Simulation summary

amorphous In-Ga-Zn-O (In:Ga:Zn = 10:1:1), In atom (bonded to 6 O; to 7 O without the defect; 2.38 Å from the defect) at an O vacancy (charge +2; the missing O was bonded to 2 In and 1 Ga; nearest metals Ga at 1.3 Å, In at 2.4 Å, In at 2.5 Å, Zn at 2.9 Å and In at 3.3 Å)
functional: LAK on r2SCAN geometries
remark: such values missed their lab check, which had only other elements; a learned potential made the glass; includes a lasting rearrangement of the glass
quadrupole coupling constant C_Q of ¹¹⁵In: 171 MHz

amorphous In-Ga-Zn-O (In:Ga:Zn = 3:2:1), In atom (bonded to 6 O; 3.78 Å from the defect) at interstitial H (charge +1; as a hydroxyl; nearest metals In at 2.5 Å, Zn at 2.5 Å, Zn at 2.8 Å, In at 2.9 Å and In at 3.0 Å)
functional: DFT-r2SCAN
remark: such values missed their lab check, which had only other elements; a learned potential made the glass
quadrupole coupling constant C_Q of ¹¹⁵In: 161 MHz
electric-field-gradient (EFG) asymmetry η: 0.82

a-In2O3, In atom (bonded to 5 O and 1 H; to 6 O without the defect; 1.92 Å from the defect) at an O vacancy with one H 3.8 Å away (charge -1; as H on metal; the missing O was bonded to 3 In; the metals nearest to the vacant site are In at 1.8 Å, In at 1.9 Å, In at 2.2 Å, In at 3.5 Å and In at 3.5 Å)
functional: HSE06 on r2SCAN geometries
remark: such values missed their lab check, which had only other elements; a learned potential made the glass; it may ionize in a larger cell; metals trap two of the electrons, and in HSE06 such forms are almost never as stable as charge +1
quadrupole coupling constant C_Q of ¹¹⁵In: -149 MHz

amorphous In-Ga-Zn-O (In:Ga:Zn = 2:3:1), In atom (bonded to 5 O at 2.06 to 2.18 Å), pristine, quenched model 7
functional: r2SCAN with semicore states
remark: such values missed their lab check, which had only other elements; a learned potential made the glass
quadrupole coupling constant C_Q of ¹¹⁵In: 117 MHz

amorphous In-Ga-Zn oxide (In:Ga:Zn = 5:1:6), In atom (bonded to 5 O at 2.10 to 2.22 Å), defect-free, quenched sample 7
functional: r2SCAN with semicore states
remark: such values missed their lab check, which had only other elements; a learned potential made the glass
quadrupole coupling constant C_Q of ¹¹⁵In: 182 MHz

amorphous InGaO_x (In/Ga = 1/1), In atom (bonded to 5 O at 2.07 to 2.21 Å), pristine, quenched model 5
functional: LAK on r2SCAN geometries
remark: such values missed their lab check, which had only other elements; a learned potential made the glass
quadrupole coupling constant C_Q of ¹¹⁵In: 292 MHz

amorphous InZnO_x (In/Zn = 1/2), In atom (bonded to 3 O and 2 H; to 5 O without the defect; 1.86 Å from the defect) at an O vacancy with two H 4.1 and 4.2 Å away (charge 0; as two H on metals; the missing O was bonded to 4 In; the metals nearest to the vacant site are In at 2.3 Å, In at 2.6 Å, In at 2.6 Å, In at 2.8 Å and Zn at 3.0 Å)
functional: LAK on r2SCAN geometries
remark: such values missed their lab check, which had only other elements; a learned potential made the glass
quadrupole coupling constant C_Q of ¹¹⁵In: -186 MHz

amorphous InGaO_x (In/Ga = 1/2), In atom (bonded to 5 O at 2.06 to 2.46 Å), pristine, quenched model 5
functional: r2SCAN with semicore states
remark: such values missed their lab check, which had only other elements; a learned potential made the glass
quadrupole coupling constant C_Q of ¹¹⁵In: -91 MHz

amorphous In-Ga-Zn-O (In:Ga:Zn = 2:1:3), In atom (bonded to 5 O and 1 H; to 6 O without the defect; 2.00 Å from the defect) at an O vacancy holding one H (charge -1; as H on metal; the missing O was bonded to 2 In and 2 Zn; nearest metals In at 2.2 Å, In at 2.3 Å, Zn at 2.4 Å, Ga at 2.9 Å and Zn at 3.0 Å)
functional: LAK on r2SCAN geometries
remark: such values missed their lab check, which had only other elements; a learned potential made the glass; it may ionize in a larger cell; metals trap two of the electrons, and in HSE06 such forms are almost never as stable as charge +1
quadrupole coupling constant C_Q of ¹¹⁵In: -167 MHz

amorphous InZnO_x (In/Zn = 2/1), In atom (bonded to 5 O; 2.56 Å from the defect) at interstitial H (charge -1; as a hydroxyl; nearest metals In at 2.4 Å, In at 2.5 Å, In at 2.6 Å, Zn at 2.6 Å and In at 2.9 Å)
functional: HSE06 on r2SCAN geometries
remark: such values missed their lab check, which had only other elements; a learned potential made the glass; the structure isn't a minimum in HSE06; it may ionize in a larger cell; metals trap two of the electrons, and in HSE06 such forms are almost never as stable as charge +1; includes a lasting rearrangement of the glass
quadrupole coupling constant C_Q of ¹¹⁵In: -177 MHz

amorphous In-Ga-Zn-O (In:Ga:Zn = 4:1:1), In atom (bonded to 6 O at 2.06 to 2.43 Å), pristine, quenched model 5
functional: LAK on r2SCAN geometries
remark: such values missed their lab check, which had only other elements; a learned potential made the glass
quadrupole coupling constant C_Q of ¹¹⁵In: 317 MHz

amorphous InGaO_x (In/Ga = 3/1), In atom (bonded to 6 O at 2.08 to 2.52 Å), pristine, quenched model 7
functional: r2SCAN with semicore states
remark: such values missed their lab check, which had only other elements; a learned potential made the glass
quadrupole coupling constant C_Q of ¹¹⁵In: -155 MHz

amorphous In-Ga-Zn-O (In:Ga:Zn = 5:1:3), In atom (bonded to 6 O and 1 H; to 5 O without the defect; 1.92 Å from the defect) at an O vacancy holding one H (charge +1; as H on metal; the missing O was bonded to 2 In and 2 Zn; nearest metals In at 1.9 Å, Zn at 2.0 Å, Zn at 2.4 Å, In at 2.6 Å and Ga at 3.5 Å)
functional: DFT-r2SCAN
remark: such values missed their lab check, which had only other elements; a learned potential made the glass
quadrupole coupling constant C_Q of ¹¹⁵In: -162 MHz
electric-field-gradient (EFG) asymmetry η: 0.27

amorphous In-Ga-Zn oxide (In:Ga:Zn = 3:1:1), In atom (bonded to 5 O and 1 H; to 6 O without the defect; 1.98 Å from the defect) at an O vacancy holding one H (charge +1; as H on metal; the missing O was bonded to 3 In; nearest metals In at 2.0 Å, In at 2.1 Å, In at 2.3 Å, Zn at 2.8 Å and Ga at 3.3 Å)
functional: HSE06 on r2SCAN geometries
remark: such values missed their lab check, which had only other elements; a learned potential made the glass; includes a lasting rearrangement of the glass
quadrupole coupling constant C_Q of ¹¹⁵In: -199 MHz

amorphous In-Ga-Zn-O (In:Ga:Zn = 2:1:2), In atom (bonded to 5 O; 3.96 Å from the defect) at an O vacancy (charge 0; the missing O was bonded to 2 In and 2 Ga; nearest metals In at 1.9 Å, Ga at 2.1 Å, Ga at 2.2 Å, In at 2.4 Å and Zn at 2.9 Å)
functional: LAK on r2SCAN geometries
remark: such values missed their lab check, which had only other elements; a learned potential made the glass; it may ionize in a larger cell
quadrupole coupling constant C_Q of ¹¹⁵In: 177 MHz

amorphous InGaO_x (In/Ga = 2/1), In atom (bonded to 5 O; 3.95 Å from the defect) at interstitial H (charge +1; as a hydroxyl; nearest metals In at 2.4 Å, In at 2.4 Å, In at 2.7 Å, Ga at 2.7 Å and Ga at 2.9 Å)
functional: DFT-r2SCAN
remark: such values missed their lab check, which had only other elements; a learned potential made the glass; the sign means little, as η is near 1
quadrupole coupling constant C_Q of ¹¹⁵In: 193 MHz
electric-field-gradient (EFG) asymmetry η: 0.94